First-principles data

rigid-ion Morse (force field) run on high quartz (SiO2) finished: total energy with respect to the C2221 structure = -51.26 meV atom⁻¹